First-principles data

[MACE-MPA-0 (machine-learned potential)] Sc₂SrB₂O₇ [R32]: stiffness matrix element C44 = 9.13 GPa, isotropic Poisson ratio (VRH) = 0.373, v_L (polycrystal) = 6.146 km/s, transverse sound velocity v_t of the polycrystalline aggregate = 2.762 km/s, Θ_D (elastic) = 360.8 K
[rSCAN] AlTa [P4/mmm]: density of electronic states g(E) within roughly 0.2 eV on either side of the Fermi level = 0.395 states/eV per atom, avg. Fermi velocity v_F = 5.906 10⁵ m/s